Simulation summary

[DFT-PBE] AlIn3 (Pm-3m) (remark: doubtful: the cell and its end members may not have kept one structure): alloy formation energy referenced to the Fm-3m phases of aluminum and indium = 122.7 meV/atom